Simulation summary

Crystal	Symmetry	Case	Functional	Remark	Calculated energy band gap [eV]	experimental value
Mg4TeSe3	P-43m, #215	-	DD-r2SCANH with spin-orbit coupling	-	3.66	-
Bi2SiSe4	R-3m	-	hybrid DFT (HSE06)	-	0.64	-
elpasolite-type (NH4)2NaInF6	-	-	DD-r2SCANH with spin-orbit coupling	-	11.23	-
K2Na2Gd4Nb2O13	C2/c, #15	-	hybrid DFT (HSE06)	-	5.49	-
La12Bi3NbO28	P2/m, #10	without spin polarization	r2SCANh	-	2.97	-
Y4CuS3	Cmmm	-	DFT (r2SCAN)	-	0.00	-
Al32BiSb15P16	I-4, #82	-	HSEsol	-	1.66	-
Tm3RuZn2	P-3m1, #164	-	DFT (r2SCAN)	4f levels left out	0.00	-
Mg16Ti7SnO32	C2, #5	-	r2SCANh	-	5.00	-
Ag8Cd15Ga8SnS32	P1, #1	-	HSEsol	-	1.53	-
Ag2BeSiS4	Pc, #7	-	hybrid DFT (HSE06)	-	3.59	-
K4MgCl6	R-3c, #167	-	DFT (r2SCAN)	-	5.74	-
V2Ga5	P4/mbm, #127	-	r2SCAN+rVV10	-	0.00	band gap 0 eV (Mn2Hg5 type, a metal, no gap)
Ti3ZnN	Pm-3m, #221	-	DFT (r2SCAN)	-	0.00	-
LN-type ZnTiO3	-	-	r2SCANh	-	4.24	ZnTiO3 (R-3): band gap 3.06 eV
Mg16Sn15SiP32	I-4, #82	-	r2SCANh	-	2.36	-